DFT results

Within HSE06 ΔSCF on r²SCAN+rVV10 geometries, a Cl atom (in Cl4Ta; bonded to Ta; one of 2 alike) of reacted TaCl5 (split into Cl4Ta (on In and O) and Cl (on In)) on bare (111) surface of cubic bixbyite In2O3 (surface coverage 0.56 nm⁻²) (remark: not checked against measurements; other products may be lower) is found to have a core-level Cl 2p3/2 binding-energy shift (relative to Cl bonded to Ta in gaseous TaCl5, a mean over 5 such atoms) of -2.16 eV.

A Cl atom (bonded to Hf of the surface; accepting an H bond from O) of reacted SiMe2Cl2 (split into C2H6ClSi (on Hf and O) and Cl (on Hf)) on hydroxylated monoclinic HfO2(-111), with 2.3 terminal OH and 2.3 bridging OH per nm² (coverage 0.76 per nm²) was studied in PBEsol ΔSCF on r²SCAN+rVV10 geometries (remark: not checked against measurements; other products may be lower), where its core-level Cl 2p3/2 binding-energy shift (relative to Cl bonded to Si in gaseous SiMe2Cl2) equals -2.83 eV.